Formula & Space group & Theory & Atomic volume [A^3/atom] \\
\hline
SiSn & P63mc & GFN1-xTB (tight binding) & 27.5 \\